DD-RSH-CAM run on molybdenite (molybdenum disulphide) (space group #194), F on the S site (FS) (remark: a charge may not be stable; this method missed its lab check) finished: lower limit of the stable charge states = -1 e
r2SCAN+rVV10 with HSE06 band edges run on gallium antimonide-I, Ru on the Ga site (RuGa) (remark: a charge may not be stable) finished: lower limit of the stable charge states = -1 e
DD-RSH-CAM run on 1T-hafnium disulphide (space group #164), Ge on the Hf site (GeHf) finished: lower limit of the stable charge states = -2 e
HSE06 hybrid DFT run on cubic zinc telluride, Y on the Zn site (YZn) (remark: this method missed its lab check) finished: lower limit of the stable charge states = -1 e
r2SCAN with HSE06 band edges run on monoclinic ZrO2 (space group P21/c), Pt on Zr's site finished: lower limit of the stable charge states = -4 e
DD-RSH-CAM run on alpha-stannous oxide, interstitial Co (Co_i) (remark: a lower state may be missing; a further charge may be stable; this method missed its lab check) finished: lower limit of the stable charge states = 0.00 e
DD-RSH-CAM run on 2H-tungsten diselenide (space group #194), As on the W site (AsW) (remark: a charge may not be stable; a further charge may be stable; this method missed its lab check) finished: lower limit of the stable charge states = -1 e
HSE06 hybrid DFT run on alpha-germanium, Ba at a substitutional site (BaGe) (remark: a further charge may be stable; a charge may not be stable; this method missed its lab check) finished: lower limit of the stable charge states = -2 e
HSE06 hybrid DFT run on sellaite (magnesium fluoride), Cl on the F site (ClF) (remark: a further charge may be stable) finished: lower limit of the stable charge states = 0.00 e
r2SCAN+rVV10 with HSE06 band edges run on h-boron nitride (space group #194), W on the B site (WB) (remark: a charge may not be stable) finished: lower limit of the stable charge states = -2 e
DD-RSH-CAM run on alpha-aluminum oxide, Rh on the Al site (RhAl) (remark: a further charge may be stable) finished: lower limit of the stable charge states = -4 e
DD-RSH-CAM run on cristobalite-like GeSe2 (space group I-42d), W on Ge's site finished: lower limit of the stable charge states = -2 e
r2SCAN with HSE06 band edges run on Al7BN8 (space group #8), interstitial O (O_i), an ordered alloy (remark: a lower state may be missing) finished: lower limit of the stable charge states = -2 e
HSE06 hybrid DFT run on zinc-blende AlP (space group F-43m), interstitial Cr (remark: a lower state may be missing; a further charge may be stable; this method missed its lab check) finished: lower limit of the stable charge states = 0.00 e
r2SCAN+rVV10 with HSE06 band edges run on B3 aluminum antimonide, interstitial Zn (Zn_i) (remark: a lower state may be missing) finished: lower limit of the stable charge states = 0.00 e
HSE06 hybrid DFT run on alpha-aluminium fluoride (space group #167), interstitial Ru (Ru_i) (remark: a lower state may be missing; a further charge may be stable; this method missed its lab check) finished: lower limit of the stable charge states = -2 e
HSE06 hybrid DFT run on In4AsP3 (space group P-43m), interstitial Cr, an ordered alloy (remark: a lower state may be missing; a further charge may be stable; this method missed its lab check) finished: lower limit of the stable charge states = 0.00 e
HSE06 hybrid DFT run on zinc-blende GeSi (space group F-43m), interstitial W (remark: a lower state may be missing; a further charge may be stable; this method missed its lab check) finished: lower limit of the stable charge states = 0.00 e
r2SCAN with HSE06 band edges run on 4H-silicon carbide, Ir on the Si site (IrSi), on the 2b site with 4 C neighbours at a mean 1.89 Å (remark: a charge may not be stable) finished: lower limit of the stable charge states = -2 e
DD-RSH-CAM run on 2H-WS2 (space group P63/mmc), La on W's site (remark: a charge may not be stable; this method missed its lab check) finished: lower limit of the stable charge states = -3 e
DD-RSH-CAM run on InAl7N8 (space group Cm), B on Al's site, an ordered alloy, on the 4b site with 4 N neighbours at a mean 1.89 Å finished: lower limit of the stable charge states = 0.00 e
r2SCAN with HSE06 band edges run on bixbyite indium(III) oxide, B on the In site (BIn), on the 24d site with 6 O neighbours at a mean 2.19 Å finished: lower limit of the stable charge states = 0.00 e
r2SCAN with HSE06 band edges run on indium gallium zinc oxide (space group #160), P on the O site (PO), on the 3a site with 3 Ga neighbours at a mean 1.91 Å (remark: a lower state may be missing; a further charge may be stable; a charge may not be stable; this method missed its lab check) finished: lower limit of the stable charge states = -1 e
DD-RSH-CAM run on B-Nb2O5 (space group C2/c), interstitial Ru (remark: a lower state may be missing; a further charge may be stable; this method missed its lab check) finished: lower limit of the stable charge states = 0.00 e